Simulation summary

| formula | case | theory | remark | result |
|---|---|---|---|---|
| adsorbed CH₃CH(CH₃)CH₃ on Al-terminated Al₃Ta(110) | - | optB88-vdW//rev-vdW-DF2 | the same calculation in rev-vdW-DF2 missed its lab check | Ead (negative = bound) -0.44 eV; E_form using CH₄ gas and H₂ gas as references 1.46 eV |
| WOI(ads) on Si-terminated WSi₂(112), tetragonal phase | - | r²SCAN+rVV10//rev-vdW-DF2 | the same calculation in rev-vdW-DF2 missed its lab check | Ead (negative = bound) -6.46 eV; E_f (vs. W(s), HI(g), H₂O(g), H₂(g)) -2.39 eV |
| GaEt3 adsorbed on hydroxylated monoclinic HfO2(-111), with 2.3 terminal OH, 2.3 bridging OH and 2.3 H2O per nm² | molecularly adsorbed at 0.76 per nm² | ωB97M-V//r²SCAN+rVV10 | not checked against measurements; a bond of the surface opens | energy of adsorption, negative when adsorption is favorable -1.28 eV |
| Ni(111) with adsorbed SiH₂(CH₃)₂ | - | optB88-vdW//rev-vdW-DF2 | the same calculation in rev-vdW-DF2 missed its lab check; some starts fell apart, so it may be short-lived | Ead (negative = bound) -0.41 eV; formation energy w.r.t. CH₄(g) + SiH₄(g) + H₂(g) 0.06 eV |
| CF₃COOH on Si(100)-(2×1) bearing an OH–H pair on every dimer in the same-side (non-alternating) arrangement along the row | molecularly adsorbed at 0.85 per nm² | HSE06-D3//r²SCAN+rVV10 | not checked against measurements; at best metastable, as a reacted form is lower in r2SCAN+rVV10 | energy of adsorption, negative when adsorption is favorable -0.79 eV |
| atomic Cl adsorbed on fluorinated α-Al2O3(1-102), with 8.2 terminal F and 8.2 bridging F per nm² | 0.82 adsorbates per nm² | HSE06-D3//r²SCAN+rVV10 | not checked against measurements; the surface is metastable, as it has a lower form; a bond of the surface opens | energy of adsorption, negative when adsorption is favorable -0.65 eV; adsorption energy using one-half the total energy of free Cl₂ as the zero 0.66 eV |
| AlEt3 adsorbed on TiN(111), with a full layer of NH in the places of the next N | coverage 1.08 per nm², intact | r²SCAN+rVV10 | not checked against measurements; an idealized termination; counts from the monomer, though the vapour can be largely dimers | energy of adsorption, negative when adsorption is favorable -1.16 eV |
| cyclo[CH2CH2CH2CHCH] adsorbed on Si-terminated CoSi2(111) | - | r²SCAN+rVV10//rev-vdW-DF2 | the same calculation in rev-vdW-DF2 missed its lab check | Ead (negative = bound) -1.06 eV; E_form using CH₄ gas and H₂ gas as references 4.36 eV |